Simulation summary

Q: What does GGA-PBE give for WAl (P-6m2) (remark: without LO-TO splitting)?
A: The highest-frequency Γ mode without LO–TO splitting is 365 1/cm.

Task: estimate the EAM (force field) result for Ta4PtAl11 (C222) (remark: doubtful: it relaxed to a cell whose proportions differ from the given one's by over 8%; without LO-TO splitting).
Answer: highest-frequency Γ mode without LO–TO splitting 317 1/cm

Q: What does DFT-LDA give for SnPb8SiGe2 (I4/mmm, tetragonal) (remark: without LO-TO splitting)?
A: The highest-frequency Γ mode without LO–TO splitting is 175 1/cm.

Task: estimate the GGA-PBE result for AlIn2ScO6 (R3, rhombohedral) (remark: without LO-TO splitting).
Answer: highest-frequency Γ mode without LO–TO splitting 612 1/cm